Computed values

[r2SCAN] Ge-for-Ga substitution at a Ga dangling bond with three N back-bonds near the interface of Si3N4 on polar Al0.25Ga0.75N surfaces, 0.6 Å into the Al0.25Ga0.75N from interface 1, the metal face, (0001), of Al0.25Ga0.75N against Si3N4 (remark: one site in one model; one charge is only metastable; the carrier is trapped on other atoms nearby; the same calculation in HSE06 missed its lab check): ε(0/-1) − E_VBM, Al0.25Ga0.75N = 3.35 eV, ε(-1/-2) − E_VBM, Al0.25Ga0.75N = 3.67 eV
[HISS] H interstitial defect near the Al2O3–Al0.25Ga0.75N(0001) interface, 4.6 Å into the amorphous Al2O3 from interface 2, the N face, (000-1), of Al0.25Ga0.75N against Al2O3, bonded to 1 O at charge +1, bonded to 2 Al at charge -1 (remark: one site in one model; a metastable level in HSE06; the same calculation in HSE06 missed its lab check): ε(0/-1) − E_VBM, Al0.25Ga0.75N = 1.86 eV